First-principles data

| crystal | space group | case | method | remark | result |
|---|---|---|---|---|---|
| the gas-phase dissociation MoMeCl4 → MoCl4 + CH3 | - | - | r2SCAN-D4//ωB97X-D3(BJ) | not checked against measurements | bond dissociation energy at 0 K 0.95 eV |
| Cl–Rb pair (neutral atoms, isolated) | - | lowest state found, E(AB) − E(A) − E(B) | scalar-relativistic r2SCAN | not checked against measurements | interaction energy (0.5 Å apart) 1221.8 eV; interaction energy (0.6 Å apart) 694.4 eV; interaction energy (0.7 Å apart) 433.4 eV; interaction energy (0.8 Å apart) 285.5 eV; interaction energy (0.9 Å apart) 192.0 eV; interaction energy (1 Å apart) 129.0 eV |
| gas-phase dissociative electron attachment e⁻ + AsHPh → AsH + Ph⁻ | - | - | ωB97M-V//ωB97X-D3(BJ) | not checked against measurements | thermochemical threshold energy at 0 K 1.98 eV |
| *NiCl2 → *NiCl + *Cl on the Al/Ni-terminated NiAl(110) facet | - | - | RPBE//rev-vdW-DF2 | this method puts whole depositions too far uphill | reaction energy (each species adsorbed separately) 0.25 eV |
| W (110), bare | - | reaction HfCl4 → HfCl3* + Cl* at a full inhibitor layer of butylphosphonic acid (bound by BuPO3H2 → PC4H10O3* + ½ H2; 5.4 per nm²), less one molecule per cell,, at a gas pressure of 10 Pa, in a 1.48 nm² simulation cell | transition-state theory on r2SCAN+rVV10 | not checked against measurements; from a constrained structure, not a true saddle; the inhibitors move aside, over an unknown barrier; the reference layer relaxed to a lower form; the top may be a constrained point on the way into the layer; with estimated vibrations | Arrhenius activation energy of the reaction from the adsorbed state (250 °C) 0.83 eV; log10 of the prefactor of the reaction from the adsorbed state in s⁻¹ (250 °C) 12.1; log10 of the rate constant of the reaction from the adsorbed state in s⁻¹ (250 °C) 4.0; log10 of the reverse rate constant in s⁻¹ (250 °C) 2.4; log10 of the forward rate per site in s⁻¹, ignoring the reverse reaction (250 °C) -4.3 |
| vapor-phase conversion of AlH(CH3)2 and Zn(C2H5)2 into AlH(C2H5)(CH3) and Zn(C2H5)(CH3) by exchange of ligands | - | - | PW6B95-D3(BJ)//ωB97X-D3(BJ) | not checked against measurements | reaction enthalpy at 298 K -2.6 kJ/mol |
| amorphous Si42C10O64 cell representing H-free SiOC with 9 at.% C | - | reaction Si-O + NH3 → Si-NH2 + H-O of one molecule with one Si-O bond, one bond chosen as representative, 1.66 Å long, coordination 3 O + 1 C at the attacked Si and 2 Si at the leaving O, angle at that O 129° | transition-state theory on r2SCAN+rVV10 | not checked against measurements; the glass is a bond-switching model; other bonds change too; may be several orders of magnitude too high; includes the molecule's move from another atom, where it may react more easily; no tunnelling or back reaction | log10 of the rate constant in s⁻¹ (once the molecule is beside the bond, 25 °C) -21.5 |
| gaseous BF3(OMe2) | - | - | PBE0-D3(BJ) | - | dipole moment 5.44 D; HOMO energy -9.70 eV; theoretical HOMO-LUMO gap 9.27 eV; zero-point energy 250.9 kJ/mol; standard entropy at 298 K 364 J/(mol K); harmonic wavenumber of the strongest infrared band 1302 cm-1 |
| Hf0.5Zr0.5O2 in the antipolar Pbca structure with a cation-site Ce doping level of 6.25% | - | relaxed lattice parameters and positions (zero stress), one Hf15Zr15Ce2O64 SQS, no configurational averaging | r2SCAN+rVV10 | - | effective coordination number of O 3.4; mean bond length of O 2.148 Å |
| CsCl-type TiRu | - | r²SCAN geometry | LAK + Boltzmann transport with a constant relaxation time | the same calculation in r2SCAN missed its lab check on Hall coefficients for a constant mean free path | ordinary weak-field Hall coefficient at 295 K (negative if electron-like) 5.19 ×10⁻¹⁰ m³/C |
| ordered Hf0.5Zr0.5O2 | Pc | Cu_Hf, total magnetic moment 2 μB for q = -1 and 1 μB for q = -2 | DD-r2SCAN | - | transition level above valence band (-1/-2) 1.84 eV; transition level below conduction band (-1/-2) 4.49 eV |
| Rh2Si | Pnma | (001) slab, outer planes as cut: Rh/Rh/Si/Rh at depths of 0.0/1.0/1.3/2.0 Å, axes: 5.5 × 3.9 × 7.4 Å | r2SCAN+rVV10//rev-vdW-DF2 | not checked against measurements | surface energy (at mid-range chemical potentials) 3.13 J/m² |
| one fluorine atom on free-standing single-layer hexagonal BN containing a single boron vacancy | - | - | rev-vdW-DF2 on r2SCAN+rVV10 geometries | r2SCAN+rVV10 missed the one such barrier measured; partly strain, at r2SCAN+rVV10's lattice constant | energy relative to the free atom (at the transition state for passing through) -2.27 eV; energy relative to ½ F2 (at the transition state for passing through) -1.10 eV; energy relative to an adatom on the pristine sheet (at the transition state for passing through) -0.19 eV |
| the gas-phase dissociative ionization e⁻ + WH2Cl2 → WH2Cl⁺ + Cl + 2 e⁻ | - | - | r2SCAN-D4//ωB97X-D3(BJ) | not checked against measurements | thermochemical threshold energy at 0 K 12.98 eV |
| bare NiSi(010), in the setting Pnma, whose b is the shortest axis | - | F atom (in C4F5; bonded to C; F-C 1.42 Å; one of 4 alike) of reacted hexafluorobutadiene (split into C4F5 (on Ni and Si) and F (on Si)), coverage 0.89 per nm² | r2SCAN on r2SCAN+rVV10 geometries | the thin slab distorts; the surface is metastable, as it has a lower form; other products may be lower | Bader charge of F (ground state) -0.67 e; Bader charge of F (with the core hole, counting its charge) 0.01 e; adsorbate's gain of Bader electrons with the core hole (which overstates the charge transfer) 0.48; range of the initial-state F 1s shifts over the like atoms (highest less lowest) 0.46 eV |
| a shorted capacitor of polar (Pca21) Hf0.5Zr0.5O2 (001) between O-ended RuO2(100) electrodes | - | 8 cation planes thick, ordered alloy, rutile RuO2 strained to fit the film, abrupt single-domain model, polarization counted from cubic fluorite, polarized from bottom to top, with one O moved from the film's outermost layer into the electrode at the bottom interface, one per 79 Å², neutral cell, planes counted from the interface that the polarization points away from | r2SCAN+rVV10 | not checked against measurements; the film became distorted at an interface | density of states at the Fermi level in cation plane 7 0.0024 per eV per cation; density of states at the Fermi level in cation plane 8 0.048 per eV per cation |
| Pd2Al3 | P-3m1 | substitutional C (C_Al) in the off-centre configuration, 1a sublattice of Al | DFT-r2SCAN | - | relaxation volume (180-site supercell) -7.3 Å³; distance from the defect atom to the nearest Pd atom 2.16 Å; displacement of the C defect atom from the center of its site 0.81 Å; Bader charge of the C defect atom -0.70 e |
| α-Al2O3 | R-3c | Vac_O, charge +1, spin 1/2, about C2 symmetry, nucleus: O with 4 Al at 1.86 to 2.00 Å, 1.93 Å from the atom with the most spin, mean of 2 alike | DFT-HSE06 | - | net p spin on the atom (in its PAW sphere) 0.017 electrons |
| acid dissociation [Ir(OH)2(H2O)4]⁺ ⇌ [Ir(OH)3(H2O)3] + H⁺ in water | - | - | LC-ωPBE-D3(BJ)/SMD//B3LYP-D4 with no outer waters and a literature proton hydration energy | the same calculation in ωB97M-V/SMD missed its lab check; the method's mean absolute error on like measurements is 4.1 log units | pKa at 25 °C 7.4 |
| free-standing (111) slab of cubic (Fm-3m) ZrO2 with 8 cation layers | - | bare surfaces, constrained to its original symmetry | r2SCAN+rVV10 | not checked against measurements; keeps its phase only while its symmetry is held | mean cation Bader charge in cation layer 1 (counted from the surface, mean of both faces) 2.69 e; mean cation Bader charge in cation layer 2 (counted from the surface, mean of both faces) 2.72 e; mean cation Bader charge in cation layer 3 (counted from the surface, mean of both faces) 2.72 e; mean cation Bader charge in cation layer 4 (counted from the surface, mean of both faces) 2.72 e |
| ZrO2 in the antipolar Pbca structure, dual-substituted on the cation sublattice with 6.25% La and 6.25% Ta | - | relaxed lattice parameters and positions (zero stress), one Zr28La2Ta2O64 SQS, no configurational averaging | DFT-PBEsol | not checked against measurements | energy relative to the polar Pca21 phase -11.6 meV per formula unit |
| Ru (0001), bare | - | tetrakis(dimethylamido)hafnium adsorbed on a full inhibitor layer of ethanol (bound by EtOH → C2H5O* + ½ H2; 5.7 per nm²), 1.57 nm² periodic slab model | r2SCAN+rVV10 | not checked against measurements | molecular adsorption energy (negative if bound) -0.68 eV |
| Si2N2O | Cmc21 | Ge_Si, charge -1, spin 1/2, about C1 symmetry, nucleus: Si with 1 O at 1.63 Å and 3 N at 1.69 to 1.74 Å, 3.1 Å from the atom with the most spin | DD-PBE0 on HSE06 geometries | this charge is never the stable one; the isotropic part lacks core polarization | isotropic ²⁹Si hyperfine coupling a -8.82 MHz; axial ²⁹Si hyperfine coupling b (A∥ = a + 2b) -1.10 MHz |
| gas-phase dissociative ionization e⁻ + InMe2(OtBu) → InMe(OtBu) + CH3⁺ + 2 e⁻ | - | - | ωB97M-V//ωB97X-D3(BJ) | not checked against measurements | thermochemical threshold energy at 0 K 12.41 eV |
| Sn(SiCl3)Cl2⁻ + Cl dissociation channel of electron attachment to an isolated Sn(SiCl3)Cl3 molecule | - | - | r2SCAN-D4//ωB97X-D3(BJ) | not checked against measurements | thermochemical threshold energy at 0 K -0.19 eV |
| Cu(acac)2 adsorbed on Cu(111) | - | acac: acetylacetonate | optB88-vdW//rev-vdW-DF2 | the same calculation in rev-vdW-DF2 missed its lab check on binding energies | harmonic free energy of adsorption at 10 Pa (200 °C) -0.44 eV; harmonic free energy of adsorption at 10 Pa (300 °C) -0.16 eV; harmonic free energy of adsorption at 10 Pa (400 °C) 0.12 eV |
| reaction Ta((CH3)3CN)(N(CH3)2)3* → Ta((CH3)3CN)(N(CH3)2)2* + N(CH3)2* on Si-terminated TaSi2(10-12) | - | - | harmonic transition-state theory on optB88-vdW//rev-vdW-DF2 | the same calculation in rev-vdW-DF2 missed its lab check on barriers | log10 of the forward rate constant in s⁻¹ (200 °C) 6.8; log10 of the forward rate constant in s⁻¹ (300 °C) 7.8; log10 of the forward rate constant in s⁻¹ (400 °C) 8.6; log10 of the backward rate constant in s⁻¹ (300 °C, per site at unit coverages) -4.1; log10 of the reaction probability per collision from the gas (300 °C) 0.0 |
| gas-phase dissociative electron attachment e⁻ + iBu → Me2C=CH2 + H⁻ | - | parent molecule: isobutyl radical | PBE0-D3(BJ)//ωB97X-D3(BJ) | not checked against measurements | thermochemical threshold energy at 0 K 0.76 eV |
| gaseous Fe(C4H6)(CO)3 | - | name: (butadiene)tricarbonyliron | ωB97M-V without VV10//ωB97X-D3(BJ) | - | dipole moment 1.69 D |
| a vacancy of Se beside a vacancy of Se in free-standing monolayer PdSe2 (pentagonal) | - | - | dielectric-dependent range-separated hybrid r2SCAN | such values missed their lab check | transition level above valence band (+1/0) 0.74 eV; transition level below conduction band (+1/0) 2.06 eV; transition level relative to the vacuum level (+1/0) -5.56 eV; transition level above valence band (0/-1) 1.96 eV; transition level below conduction band (0/-1) 0.84 eV; transition level relative to the vacuum level (0/-1) -4.33 eV |
| interstitial H in amorphous InGaZnO4 of low density (5.24 g/cm³) | - | - | HISS | a learned potential made the glass; not checked against measurements; in r2SCAN it would probably ionise first at some sites; a larger cell would probably lower r2SCAN's barrier at some sites | standard deviation over sites of the lowest single-hop barrier (charge -1, from H on metal to a hydroxyl) 0.49 eV |
| cubic Laves phase Au2Pb | - | r²SCAN geometry | LAK | - | product ρλ of resistivity and mean free path (constant mean free path) 43.6 ×10⁻¹⁶ Ω m² |